* clean rutile TiO<sub>2</sub>(110) surface, surface Ti atom (bonded to 5 O, and to Cl of the adsorbate; 1.3 Å below the adsorbate-free surface's top heavy atom; one of 2 alike) beside the adsorbed product of the step Si2Cl6 → SiCl3* + SiCl3* (SiCl3 = trichlorosilyl), surface concentration Γ = 0.87 nm⁻²: PBEsol ΔSCF on r2SCAN+rVV10 geometries (remark: its lab check passed, but had no case like this; the product may have lower forms; less sure, as electrons probably drifted into a level that the hole pulls down; less sure for a transition metal in a compound) titanium 2p3/2 core-electron binding energy shift (ΔCEBE) from the same level in the substrate -0.09 eV